We ran r²SCAN on Y$_{2}$RuMg intermetallic [P4/mmm] and found that its basal-plane ρ$_{e}$-ph at 300 K is 26.70 uOhm cm, its phonon-limited electrical resistivity ρ$_{c}$ at 300 K is 14.18 uOhm cm, its electron-phonon coupling constant λ is 0.237 and its electronic mean free path at T = 300 K is 9.636 nm.